Computed values

With DFT (LDA), we obtain for the (100) monoclinic W2Mo5 surface in #12 (9.4 Å thick film) a work function φ of 3.93 eV.